{"formula": "TiW3", "sg": "P4/mmm", "xc": "r2SCAN", "electronic density of states near the Fermi level (within about 0.2 eV) [states/eV per atom]": 0.703, "avg. Fermi velocity v_F [10⁵ m/s]": 5.803, "Drude plasma energy ħω_p averaged over directions [eV]": 6.955, "intraband plasma frequency ω_p (E ∥ ab) [eV]": 7.136, "c-axis unscreened plasma energy [eV]": 6.580, "product of resistivity and electron mean free path, averaged over directions [10⁻¹⁶ Ω m²]": 7.171}
{"formula": "Ta2Ru2PtCo3", "sg": "C2/m", "xc": "r²SCAN+SOC", "electronic density of states near the Fermi level (within about 0.2 eV) [states/eV per atom]": 0.801}